Computed values

## In₂GaS₃, nanosheet
HSE06@PBE results
ionization potential (IP): 6.73 eV

## SnPtS₂Se₂, nanosheet
DFT-PBEsol results
ionization potential (IP): 5.92 eV

## GaS (gallium(II) sulfide), nanosheet, strained +1.5% along both in-plane axes
PBE0@PBE results
ionization potential (IP): 7.05 eV

## WMoS4, sheet, -1% biaxial strain in its plane
PBE0@PBE results
ionization potential (IP): 6.42 eV

## Bi₂InSbTe₆, nanosheet
DFT-PBEsol results
remark: doubtful
ionization potential (IP): 5.09 eV

## Sb₂SeTe₂, nanosheet, strained +1.5% along both in-plane axes
DFT (LDA) results
remark: doubtful
ionization potential (IP): 5.72 eV

## WS₂ (tungsten disulfide), nanosheet, strained +0.5% along both in-plane axes
hybrid DFT (HSE06) results
ionization potential (IP): 6.23 eV

## ordered In₀.₅Ga₀.₅Se, nanosheet, in the unit cell of InGaS₂
PBE0@PBE results
remark: doubtful
ionization potential (IP): 6.44 eV

## CaCdCl₄, nanosheet
DFT-PBE results
ionization potential (IP): 8.05 eV

## NiH2O2, sheet
DFT-PBEsol results
ionization potential (IP): 2.16 eV

## BiSbTe₃, nanosheet
DFT (LDA) results
ionization potential (IP): 5.29 eV

## MoSeTe, nanosheet, strained +2.4% along both in-plane axes
DFT (r2SCAN) results
ionization potential (IP): 5.34 eV

## GeSb₂Te₄ (GST124), nanosheet, strained +2% along both in-plane axes
WC results
remark: doubtful
ionization potential (IP): 4.79 eV

## RuNiCl₆, nanosheet, strained -1% along both in-plane axes
DFT (LDA) results
ionization potential (IP): 6.22 eV

## IrBr₃ (iridium(III) bromide), nanosheet
DFT-PBEsol results
ionization potential (IP): 5.66 eV

## ordered InSe₀.₅S₀.₅, nanosheet
DFT-PBEsol results
remark: doubtful
ionization potential (IP): 6.30 eV